PBE predicts that Zn₃CuO₄ (Pm, monoclinic) has an E_f of -1.14 eV/atom.

PBE gives VNbTaN₃ (P-6m2, hexagonal) (14% unlike-species pairs, P-6m2 ordering) an E_f of -1.12 eV/atom.